Calculated properties

## Pca2₁ ZrO2 with 6.25% Ti on the cation sites, (111) epitaxial film, +1% biaxial strain, alloy modeled by one Zr30Ti2O64 SQS
r²SCAN+rVV10 results
density: 5.884 g cm⁻³
effective frequency of the polar lattice vibrations: 287 1/cm

## solid Co(nbd)(C5H5), molecular crystal, space group C2/c, 8 formula units per primitive cell, an ordered model of a disordered crystal
rev-vdW-DF2 results
average Co–C bond length: 2.041 Å
smallest intermolecular C–H separation: 2.64 Å
minimum intermolecular H–H distance: 2.15 Å
minimum intermolecular C–C distance: 3.53 Å
smallest intermolecular Co–C separation: 4.08 Å

## N2 adsorbed on bare NiSi(010), in the setting Pnma, whose b is the shortest axis, coverage 0.89 per nm², intact
RPBE results
remark: not checked against measurements; the thin slab distorts; the surface is metastable, as it has a lower form
adsorption energy, negative when adsorption is favourable: -0.15 eV

## cobalt aluminide (CoAl) (space group Pm-3m, cubic), isolated [110] nanowire with a diameter of 0.85 nm, made, 20 atoms per unit cell, composition Al10Co10, T = 300 K, transport along the wire axis, projected onto atomic spheres
DFT-PBEsol results
ballistic conductance projected onto the under-coordinated atoms, normalised to the total: 86.0 %

## an adlayer of atomic O on Si-terminated NiSi2(111), 1.15 nm² cell
r²SCAN+rVV10//rev-vdW-DF2 results
remark: not checked against measurements
mean reaction energy per adsorbate for forming the adlayer from O2(g), at 0.9 nm⁻²: -2.50 eV

## cleavage of fluorine from surface-bound SiFI, with SiI and F both staying adsorbed, on tetragonal WSi2(112) terminated by silicon
RPBE//rev-vdW-DF2 results
remark: not checked against measurements
ΔEr (each adsorbed species calculated separately): -0.41 eV

## bare CoSi2(111), ending in a Si-Co-Si trilayer, reaction HfCl4 → HfCl3* + Cl*, 1.10 nm² cell
rev-vdW-DF2//r²SCAN+rVV10 results
remark: r2SCAN+rVV10 missed its lab check on barriers; a higher saddle may lie on the way; an unconfirmed saddle
barrier height measured from the adsorbed state: -0.01 eV
transition-state energy relative to the separated reactants: -0.80 eV

## regular network Ga-O bond near the interface of a-In3GaZn2O8 with an a-Al2O3 overlayer, 0.4 Å into the amorphous Al2O3 from interface 1, total charge 0, reaction: Ga-O + H2 → Ga-H + H-O
RPBE + transition-state theory with a kT/h prefactor results
remark: one path at one site in one model; not checked against measurements
common logarithm of the forward rate coefficient in s⁻¹, with zero-point correction, at 125 °C: -5.7
common logarithm of the forward rate coefficient in s⁻¹, with zero-point correction, at 400 °C: 2.2

## Ga dangling bond (backed by two As and one O) with added F near the interface of Al2O3 on cation-terminated In0.5Ga0.5As(001), In0.5Ga0.5As side, 0.4 Å from interface 1, i.e. the upper (001) face of In0.5Ga0.5As with cation termination meeting Al2O3
DFT-HSE06 results
remark: one site in one model; the site was built around H, so may be tight; a lower structure may be missing; not checked against measurements
energy required to remove the F atom to a free neutral atom at fixed defect charge 0: 5.24 eV
energy cost of removing the bound F as a free atom with the Fermi energy at the valence band edge Ev of In0.5Ga0.5As: 4.39 eV
F binding energy Eb (free-atom reference, positive if bound, EF at In0.5Ga0.5As midgap): 4.65 eV
E_bind(F) (isolated-atom reference, exothermic positive, EF = E_CBM of In0.5Ga0.5As): 4.91 eV

## Al0.75Sc0.25N (wurtzite), Ga content 8.33% of cation sites, (0001) epitaxial film, +3% biaxial strain, alloy modeled by one Al32Sc12Ga4N48 SQS
DFT (LDA) results
remark: not checked against measurements
a lattice parameter: 3.300 Å
lattice constant c: 4.782 Å

## wurtzite GaN (space group P63mc), interstitial Ni, charge +2, spin 1, about C3v symmetry, nucleus: Ga with 4 N at 1.94 to 1.99 Å, 3.79 Å from the atom with the most spin, mean of 3 alike
DFT-HSE06 results
remark: the isotropic part lacks core polarization
isotropic hf interaction constant a of ⁶⁹Ga: -0.48 MHz
⁶⁹Ga anisotropic hyperfine parameter b (A∥ = a + 2b): 0.69 MHz

## clean a-HfO2 surface, MoCl5 adsorbed on a full inhibitor layer of aniline (bound by aniline → C6H6N* + H*; 1.7 per nm²), less one molecule per cell,, 1.19 nm² supercell
transition-state theory on optB88-vdW//r²SCAN+rVV10 results
remark: not checked against measurements; one patch of a glass that a learned potential made; the reference layer relaxed to a lower form; with estimated vibrations
activation energy of non-dissociative desorption at 400 °C (Arrhenius): 2.69 eV
250 °C rate constant for desorption as the intact molecule, as log10(k/s⁻¹): -9.2
400 °C rate constant for desorption as the intact molecule, as log10(k/s⁻¹): -3.4
550 °C rate constant for desorption as the intact molecule, as log10(k/s⁻¹): 0.3

## the gas-phase dissociative electron attachment e⁻ + GaMe2(OPh) → GaMe(OPh) + CH3⁻
r²SCAN-D4//ωB97X-D3(BJ) results
remark: not checked against measurements
thermochemical threshold at 0 K: 3.09 eV

## product adduct in the gas-phase ligand-exchange reaction of Al(CH3)3 with AlH3 to give AlH(CH3)2 and AlH2(CH3), S = 0
r²SCAN-D4//ωB97X-D3(BJ) results
remark: not checked against measurements
relative enthalpy ΔH at 298 K (isolated reactants taken as zero): -156.7 kJ/mol

## zinc blende SiC, C-site Er
DD-RSH-CAM results
remark: this charge state isn't settled
nearest-neighbour Er–Si distance, charge state +4: 2.47 Å
displacement of Er from the lattice site in charge state +4: 1.00 Å
nearest-neighbour Er–Si distance, charge state +3: 2.47 Å
displacement of Er from the lattice site in charge state +3: 1.01 Å
nearest-neighbour Er–Si distance, charge state +2: 2.46 Å
displacement of Er from the lattice site in charge state +2: 0.97 Å

## the gas-phase dissociation MoF4Cl → MoF4 + Cl
r²SCAN-D4//ωB97X-D3(BJ) results
remark: not checked against measurements
bond dissociation energy at 0 K: 3.01 eV

## unsupported (110) nanosheet comprising 8 cationic layers of m-Hf0.5Zr0.5O2 (P21/c), alternating Hf/Zr planes, under -1.5% in-plane biaxial strain, no adsorbates
r²SCAN+rVV10 results
remark: not checked against measurements
mean bond length of oxygen with 2 cation neighbours on the face of higher vacuum level E_vac: 1.98 Å
average partial charge (Bader) of O with cation coordination number 2 at the higher-vacuum-level termination: -1.25 e
mean bond length of oxygen with 3 cation neighbours on the face of higher vacuum level E_vac: 2.09 Å
average partial charge (Bader) of O with cation coordination number 3 at the higher-vacuum-level termination: -1.31 e

## CaGaSn (space group P63/mmc, hexagonal), r2SCAN lattice parameters and atomic positions
r²SCAN + SOC + Boltzmann transport with a constant mean free path results
remark: the same calculation in r2SCAN missed its lab check
apparent carrier concentration from the magnitude of the mean Hall coefficient at 295 K: 0.191 ×10²² cm⁻³
μH/λ at 295 K (mean free path λ in nm): 3.28 cm2/V·s

## gas-phase reaction ReCp(CO)2(OH2) → ReCp(CO)(OH2) + CO
a collision-limit estimate on ωB97M(2)//PBE0-D3(BJ) results
remark: not checked against measurements
common logarithm of an upper bound on the high-pressure-limit rate constant in s⁻¹ at 200 °C: -9.8
common logarithm of an upper bound on the high-pressure-limit rate constant in s⁻¹ at 300 °C: -4.9
common logarithm of an upper bound on the high-pressure-limit rate constant in s⁻¹ at 400 °C: -1.4

## Si(100)-(2×1), with one OH and one H on each dimer, and every OH on the same side of the row, surface O atom (bonded to H and Si, and to Al of the adsorbate; donating an H bond to O; level with the adsorbate-free surface's top heavy atom) beside intact adsorbed AlMe2(OiPr), coverage 0.85 per nm²
HSE06 ΔSCF on r²SCAN+rVV10 geometries results
remark: its lab check passed, but had no case like this
BE(O 1s) relative to E_vac of the surface prior to adsorption (single-line experimental calibration): 537.51 eV

## amorphous In-Ga-Zn oxide (In:Ga:Zn = 2:1:3), O atom (bonded to 2 In and 2 Zn; to 3 In and 2 Zn without the defect; 3.16 Å from the defect) at an O vacancy holding one H (charge -1; as H on metal; the missing O was bonded to 1 In and 2 Zn; nearest metals Zn at 1.9 Å, Zn at 2.2 Å, In at 2.4 Å, In at 2.8 Å and Zn at 3.1 Å)
DFT-r2SCAN results
remark: such values missed their lab check; a learned potential made the glass; it may ionize in a larger cell; metals trap two of the electrons, and in HSE06 such forms are almost never as stable as charge +1; the sign means little, as η is near 1
C_Q (e²qQ/h) of ¹⁷O: 1.79 MHz
EFG tensor asymmetry: 0.99

## hexagonal wurtzite Al0.75Sc0.25N with a cation-site Ca fraction of 4.17% and an anion-site O fraction of 4.17%, zero pressure, one Al34Sc12Ca2N46O2 SQS, single-domain state
r²SCAN+rVV10 results
remark: this method missed its lab check
piezoelectric coefficient d33: 15.8 pm/V
piezoelectric coefficient d31: -5.9 pm/V
piezoelectric coefficient d15: -3.0 pm/V
thin-film piezoelectric coefficient d33,f along c, substrate-clamped: 9.47 pm/V

## *C2H5 → *CH3CH + *H over Cu(111)
harmonic transition-state theory on r²SCAN+rVV10//rev-vdW-DF2 results
remark: the same calculation in rev-vdW-DF2 missed its lab check on barriers
lg(k_fwd/s⁻¹) at 200 °C: 2.6
lg(k_fwd/s⁻¹) at 300 °C: 4.4
lg(k_fwd/s⁻¹) at 400 °C: 5.6
base-10 logarithm of the per-site reverse rate constant in s⁻¹ at 300 °C and unit coverages: 8.3

## product adduct in the gas-phase ligand-exchange reaction of WOF4 with Zn(C2H5)2 to give WO(C2H5)F3 and Zn(C2H5)F, S = 0
r²SCAN-D4//ωB97X-D3(BJ) results
remark: not checked against measurements
relative enthalpy ΔH at 298 K (isolated reactants taken as zero): -83.5 kJ/mol

## AlN (wurtzite), (0001)-oriented film, ε = 0% (biaxial), monodomain
r²SCAN+rVV10 results
remark: not checked against measurements
d33,f (clamped film, out-of-plane): 3.93 pm/V

## polar orthorhombic (Pca21) Hf0.5Zr0.5O2 with Y on 12.5% of the cation sites and Ta on 12.5% of the cation sites, stress-free, one quasi-random Hf12Zr12Y4Ta4O64 cell
DFT-PBEsol results
remark: not checked against measurements
a lattice parameter: 5.253 Å
cell length b: 5.052 Å
lattice constant c: 5.077 Å

## ReGa3 (space group P42/mnm, tetragonal)
DFT-r2SCAN results
unit-cell parameter a: 6.468 Å
lattice parameter c: 7.036 Å

## amorphous indium gallium zinc oxide with an atomic ratio of In:Ga:Zn = 1:2:1, O atom (bonded to 1 In and 2 Ga at 1.89 to 2.13 Å), quenched structure 4, no defects
HSE06 on r²SCAN geometries results
remark: such values missed their lab check; a learned potential made the glass
C_Q (e²qQ/h) of ¹⁷O: 5.90 MHz

## the second transition state in the aqueous cleavage of the Si-O bond of Si(OH)2-O in the ring Si(OH)2O(SiH2O)3 (a cluster model of SiO2) by HF with H3O⁺, 3 further explicit waters, etchant at 1 mol/L, its parts already together, associative path; at this point: Si-O breaks and 2 H transfers
B3LYP-D4/C-PCM results
silicon–oxygen separation along the bond to the leaving group: 1.881 Å
imag. freq. (abs. value): 380 1/cm

## atomic F adsorbed on the clean MgO(100) surface, surface coverage 0.71 /nm²
rev-vdW-DF2//r²SCAN+rVV10 results
remark: not checked against measurements
adsorption energy, negative when adsorption is favourable: -2.32 eV
adsorption energy referenced to half a gas-phase F2 molecule: -1.14 eV

## second intermediate in the aqueous cleavage of the Si-N bond of Si(NH2)3-N(SiH3)2 (a cluster model of silicon nitride) by water, 3 further explicit waters, in pure water, associative path; at this point: adduct
ωB97M-V/SMD//B3LYP-D4 results
Si(central)–N(leaving) Wiberg index: 0.42
IAO partial charge of the central Si: 1.72 e
IAO charge on the leaving N: -1.13 e
new-bond Si–O Wiberg index: 0.68

## one W atom on free-standing graphene with a trivacancy
r²SCAN+rVV10 results
remark: not checked against measurements; may not be converged; leaving the opening costs more
out-of-plane migration barrier through the layer from the landing site: 0.22 eV